Simulation summary

Formula & Symmetry & Case & Theory & Remark & Result \\
\hline
MnIn & P6/mmm & +1% uniaxial strain along [11-20] & SevenNet-0 (machine-learned potential) & - & energy relative to the unstrained cell 0.536 meV/atom; uniaxial stress, positive in tension 0.868 GPa \\
SrAl2S4 & I422 & on the lattice of BaAl2S4 & G0W0+BSE & - & refractive index at 589 nm with excitons 2.154 \\
Ga4NP2Sb & P3m1, No. 156 & +2% uniaxial deformation along [1-100] & HSE & - & volume 20.1 Å³/atom \\
C2SiZr & P3m1, No. 156 & - & GGA-PBEsol & doubtful & mean electronic relative permittivity 15.39; mean lattice thermal conductivity at 300 K 38.66 W/(m K); lattice thermal conductivity across the c axis at 300 K 46.00 W/(m K); lattice thermal conductivity along the c axis at 300 K 23.97 W/(m K); mean lattice thermal conductivity at 300 K with a single isotope of each element 41.11 W/(m K); long-wavelength refractive index (mean over directions) 3.924 \\
As2La3O & Immm, No. 71 & - & HSE & without LO-TO splitting & highest zone-center phonon 217 cm-1 \\
BaMgZn & P4/nmm, No. 129 & - & r2SCAN+rVV10 & - & formation energy -0.14 eV/atom \\
Ag2Zn2In2Se5S & P1 & - & r2SCANh & - & calculated band gap 1.01 eV \\
MgZrCuAg & F-43m & - & HISS+SOC & - & volume 17.7 Å³/atom \\
Ba3CaS4 & Cmmm, No. 65 & - & r²SCAN & - & lowest optical phonon at the zone centre (negative if imaginary) 64.68 cm⁻¹; mean lattice thermal conductivity at 300 K 3.245 W/(m K); mean lattice thermal conductivity at 300 K with a single isotope of each element 3.256 W/(m K) \\
AlAs5Ga4 & I-4, No. 82 & - & r²SCAN & - & volume 22.8 Å³/atom \\
PdAg3 & Pm-3m & - & rMS-RPBEl & - & volume 16.6 Å³/atom \\
Cl2I4Rb2Zr & C2/m, No. 12 & (001) in-plane biaxial strain of +1% & GGA-PBEsol & - & calculated band gap 1.90 eV \\